Calculated properties

compound, space group, functional, result
Ag1 O3 P1, Pnma, HSE06, calculated E_gap 3.63 eV
Ho2NiGe6, Amm2, r2SCAN, mean Ho Bader volume 16.2 Å3; mean Ni Bader volume 13.9 Å3; mean Ge Bader volume 20.5 Å3
Cu5 Ni1 Zn1, Cm, r2SCAN, elastic tensor component C11 248 GPa; elastic tensor component C12 141 GPa; elastic tensor component C13 104 GPa; elastic tensor component C22 207 GPa; elastic tensor component C23 142 GPa; elastic tensor component C33 246 GPa
Au2 Bi2 In2 Pt1, C2/m, r2SCAN+rVV10, "perceptual lightness L* 87; CIELAB a* -1; CIELAB b* (+ yellow, − blue) 2; chroma in the CIE L*a*b* colour space 3"
Ni1 Sc1 Zn1 Zr1, F4̄3m, r2SCAN, magnetization M 0.00 μ_B/atom
Ga4 Ir1 La1, Cmcm, r2SCAN, Fermi-level DOS projected onto La 5d orbitals (per eV per La atom) 0.36; Fermi-level DOS projected onto La 4f orbitals (per eV per La atom) 0.091; Fermi-level DOS projected onto Ir 5d orbitals (per eV per Ir atom) 0.30; Fermi-level DOS projected onto Ga 4s orbitals (per eV per Ga atom) 0.042; Fermi-level DOS projected onto Ga 4p orbitals (per eV per Ga atom) 0.21
Cu3 Ga2 Ti4, C2/m, r2SCAN, mean Ti Bader volume 11.6 Å3; mean Cu Bader volume 16.0 Å3; mean Ga Bader volume 18.3 Å3
Hf2Ni5Ir, Pbam, r2SCAN, Fermi-level DOS projected onto Hf 5d orbitals (per eV per Hf atom) 0.12; Fermi-level DOS projected onto Ni 3d orbitals (per eV per Ni atom) 0.61; Fermi-level DOS projected onto Ir 5d orbitals (per eV per Ir atom) 0.63
NbNi5, Cmmm, r2SCAN, shear modulus μ 93.5 GPa; Young's modulus (Y) 246 GPa; Poisson's ratio (μ) 0.32; D_calc 9.29 g cm⁻³; inverse volume compressibility 226 GPa; A^U 0.56
Cs2 Hf1 S3, Cmcm, r2SCAN+rVV10, conduction-band density-of-states effective mass 1.5 m0; conduction band effective density of states Nc at 300 K 4.6e+19 per cm³; energy separation between the two lowest conduction bands 0.83 eV; mh 0.73 m0; hole DOS effective mass 2.1 m0; effective density of states at the valence band edge at 300 K 7.7e+19 per cm³
Mg3 Pd2 Sn1, Cmmm, r2SCAN, "perceptual lightness L* 82; CIELAB a* -3; CIELAB b* (+ yellow, − blue) 2; chroma in the CIE L*a*b* colour space 3"
Cm₂SiI₂, P3̄m1, HSE06, calculated spin-resolved band gap (one channel) 1.07 eV
Cl4 In1 K2 Rb1, P2/m, r2SCAN+rVV10, magnitude of the In quadrupole coupling constant 12.7 MHz; highest nuclear quadrupole resonance frequency of indium 2.12 MHz
F8 Os1 Rb2, Imm2, r2SCAN shifted to the HSE06 gap with spin–orbit coupling, index of refraction along a at a wavelength of 589 nm 1.59; refractive index for 589 nm light polarised parallel to the b-axis 1.59; refractive index nc at 589 nm 1.55
Cr1 S6 V3, P1, HSE06, calculated minimum vertical gap between the valence and conduction bands 0.80 eV
B3 Fe10 Ga1, Fm3̄m, r2SCAN, mean net atomic charge of Fe from Bader analysis 0.26 e; mean net atomic charge of Ga from Bader analysis 0.11 e; mean net atomic charge of B from Bader analysis -0.92 e